{"compound": "manganese orthosilicate (Mn2SiO4)", "space_group": "Fd-3m", "method": "DFT (LDA)", "remark": "not the ground state", "net spin moment [μB/atom]": 1.36}
{"compound": "CoPtNi6", "space_group": "Fm-3m", "method": "DFT-PBEsol", "net spin moment [μB/atom]": 0.74}
{"compound": "nickel bromide (NiBr2)", "space_group": "P-3m1", "method": "DFT (LDA)", "net spin moment [μB/atom]": 0.67}
{"compound": "manganese bismuth (MnBi)", "space_group": "P63/mmc", "system": "at 1.5 GPa", "method": "revTPSS", "net spin moment [μB/atom]": 1.73, "observed": "MnBi (low-temperature phase, P63/mmc) at ambient pressure: saturation moment per atom 1.98 μB"}
{"compound": "TiMn2", "space_group": "P63/mmc", "system": "-2.4% biaxial strain in the (0001) plane", "method": "DFT-r2SCAN", "net spin moment [μB/atom]": 1.53}
{"compound": "Co4PtNi2Al", "space_group": "R-3m", "method": "DFT-PBEsol", "net spin moment [μB/atom]": 0.85}
{"compound": "SrEu", "space_group": "Cmmm", "system": "+1.5% shear strain between [010] and [001]", "method": "DFT-PBEsol", "net spin moment [μB/atom]": 0.00}
{"compound": "Co7GeSi", "space_group": "P3m1", "method": "DFT-PBE", "net spin moment [μB/atom]": 0.98}
{"compound": "RuCo5", "space_group": "Amm2", "system": "+1.5% biaxial strain in the (100) plane", "method": "DFT-PBEsol", "net spin moment [μB/atom]": 1.15}
{"compound": "ScBi2FeO6", "space_group": "R3", "system": "+1.2% biaxial strain in the (0001) plane", "method": "DFT-PBEsol", "net spin moment [μB/atom]": 0.50}
{"compound": "alpha-manganese telluride", "space_group": "P63/mmc", "system": "+2.4% biaxial strain in the (0001) plane", "method": "DFT-PBE", "net spin moment [μB/atom]": 0.00}
{"compound": "TiZrCrN3", "space_group": "P3m1", "method": "DFT-PBE", "net spin moment [μB/atom]": 0.00}
{"compound": "MnFePtCo5", "space_group": "Pmmm", "method": "DFT-PBEsol", "net spin moment [μB/atom]": 1.74}
{"compound": "fcc cobalt", "method": "DFT (LDA)", "net spin moment [μB/atom]": 1.60, "observed": "saturation moment per atom 1.7 μB (fcc, approximate value)"}
{"compound": "NiRu", "space_group": "P4/mmm", "system": "on the lattice of NiCu", "method": "DFT (LDA)", "net spin moment [μB/atom]": 0.00}
{"compound": "VNbO4", "space_group": "P21", "system": "spins ferromagnetic", "method": "DFT-r2SCAN", "net spin moment [μB/atom]": 0.33}